orthorhombic AlMnSb₂O₈ (space group Cmmm) was studied in r2SCAN meta-GGA, where its density equals 5.841 g/cm³, its mean distance to the nearest neighbour equals 1.941 Å, its lattice constant a equals 6.357 Å, its lattice constant b equals 6.749 Å, its lattice constant c equals 6.009 Å and its mean distance from the Al site to its 6 nearest neighbours equals 1.938 Å.
Within r2SCAN meta-GGA, tetragonal CoIn₆ (space group P4/mmm) (-2% uniaxial deformation along [100]) is found to have a lattice constant c of 8.189 Å, a density of 7.732 g/cm³, a mean distance to the nearest neighbour of 2.804 Å, a shortest distance from In to its first shell of neighbours of 2.659 Å, a longest distance from In to its first shell of neighbours of 3.433 Å and a mean transverse strain of 0.659 %.
Within AM05, cubic Sr₂FeMoSe₆ (space group Fm3̄m) is found to have a net magnetic moment of 0.47 μB per atom.
tetragonal Hg₂SiTe₄ (space group I4̄2m) was studied in MACE-MPA-0 (machine-learned potential), where its volume equals 36.1 Å³ per atom.